Computed values

* MgZnGa4Te8 (P-4, no. 81): DFT-HSE06 calculated minimum direct band gap 1.99 eV, bandgap calculated with spin–orbit coupling (SOC) 1.67 eV
* Sc13Hf15N29 (P1): r²SCAN+rVV10 crystallographic density Dx 9.28 g/cm³, E_compound − E_competing phases 2 meV per atom, cohesive energy Ec 7.33 eV per atom, total density of states (TDOS) at EF 0.17 per eV per atom
* Hg26BeS27 (F-43m, no. 216): HSEsol crystallographic density Dx 7.64 g/cm³, E_compound − E_competing phases 11 meV per atom
* Fe2B (Fddd): DFT-r2SCAN shear modulus 134 GPa, Young's modulus 338 GPa [experiment: Fe2B (I4/mcm): Young's modulus 284 GPa (298 K)]
* Sc23RhTe12S24 (Pmm2, no. 25): HSEsol bandgap calculated with spin–orbit coupling (SOC) 1.41 eV, crystallographic density Dx 3.94 g/cm³, E_compound − E_competing phases 67 meV per atom
* Hf6Ge11 (P1, no. 1), (01-1) face: DFT-r2SCAN surface formation energy 1.43 J m⁻²
* ScRhGe (P-62m, no. 189), elements: metals: DFT-r2SCAN lowest antisite pair formation energy 2.25 eV
* Sr15Cu32MgO32 (P-4m2, no. 115): B3LYP crystallographic density Dx 5.28 g/cm³, E_compound − E_competing phases 23 meV per atom
* Na8Au2Te5Br2Cl28 (P-1, no. 2): r²SCAN+rVV10 crystallographic density Dx 3.26 g/cm³, E_compound − E_competing phases 33 meV per atom, cohesive energy Ec 2.72 eV per atom
* cubic perovskite SrNbO3 (Pm-3m, no. 221), (221) face: r²SCAN+rVV10 surface formation energy 1.63 J m⁻²
* HgZnAs2P2 (P2_1/c, no. 14): DFT-r2SCAN bulk modulus K 60 GPa
* Hf3SiC2 (P6_3/mmc, no. 194): DFT-r2SCAN shear modulus 137 GPa, Young's modulus 332 GPa
* SmTa26C27 (Cm, no. 8): DFT-r2SCAN ΔEf -0.56 eV per atom
* AgCdGaTe3 (Cm, no. 8), (112) face: DFT-r2SCAN surface formation energy 0.28 J m⁻²
* Si2O3S (C2/m): DFT-HSE06 calculated energy band gap 6.11 eV
* MgNb8C6As4 (P2/m, no. 10): DFT-r2SCAN crystallographic density Dx 6.85 g/cm³, E_compound − E_competing phases 117 meV per atom, cohesive energy Ec 6.38 eV per atom, total density of states (TDOS) at EF 0.50 per eV per atom
* Hg3In2Te2O12 (Pn-3, no. 201): DFT-HSE06 calculated minimum direct band gap 1.32 eV, bandgap calculated with spin–orbit coupling (SOC) 1.25 eV
* LiCuAl (Imma, no. 74): DFT-r2SCAN ΔEf -0.18 eV per atom
* Na4Ag2MnCl8 (I4/mmm, no. 139): DFT-HSE06 calculated energy band gap 3.34 eV
* LiBeSb (P6_3mc, no. 186), H in an interstitial position (H_i): r²SCAN, against HSE06's band edges donor ionization energy 1.20 eV, depth of the defect's deepest level from the nearer band edge 0.32 eV, acceptor ionization energy ΔEA from the valence band edge 0.32 eV, formation energy of H_i⁺ at the VBM 1.82 eV
* CsCuTe (R-3, no. 148): DFT-r2SCAN magnetic moment 0.00 μB per atom
* Zr5Te6 (P6_3/mmc, no. 194): r²SCAN+rVV10 exfoliation energy 28.3 meV/Å², exfoliation energy without dispersion correction 8.4 meV/Å²
* Sc2S3 (scandium(III) sulfide) (P-1, no. 2): DFT-r2SCAN (remark: with most of the surface rearranged) ⟨γ⟩_Wulff 0.27 J m⁻², proportion of the equilibrium particle surface occupied by the dominant facet type 67 %, equilibrium morphology flatness 3.64, equilibrium crystal shape (ECS) elongation 1.43, sphericity of the equilibrium crystal shape 0.62, energy of formation of a 5 nm nanocrystal -2.097 eV per atom
* CeIr3B (Pm-3m, no. 221), (100) face: RPBE DFT-RPBE adsorption energy E_ads of N -0.69 eV
* ZrGe2 (P6222): DFT-HSE06 calculated energy band gap 0.00 eV [experiment: ZrGe2 (oC12 (ZrSi2), Cmcm): band gap 0 eV (a metal, no gap)]
* ordered Ga0.75Al0.25N (P-43m, no. 215): DFT-r2SCAN bulk modulus K 200 GPa
* ThW2SiC (Cmcm, no. 63): DFT-r2SCAN cell volume per atom 16.9 Å³/atom
* In4Al2S9 (Cmc2_1, no. 36), (010) face, against: water: r²SCAN+rVV10 E_vac − E_VBM (semilocal DFT) 6.92 eV, E_vac − E_CBM (semilocal DFT) 4.75 eV
* Tl2Ge2S3 (R-3m, no. 166): vdW-DF3-opt2 exfoliation energy 19.1 meV/Å²
* NbO(PO4) (niobium oxyphosphate) (Pna2_1, no. 33): DFT-HSE06 calculated energy band gap 3.89 eV
* BaCu9Ge4 (I4/mcm): DFT-r2SCAN shear modulus 60 GPa, Young's modulus 154 GPa
* Zr2Ge2PS (P4/nmm, no. 129), (001) face: the study of adsorption in HSE06 (starting from r²SCAN's structures) hydrogen adsorption energy calculated with the HSE06 hybrid functional 0.86 eV, E_ads of CO (HSE06) -0.41 eV, HSE06-calculated ΔE_H* − ΔE_CO* 1.27 eV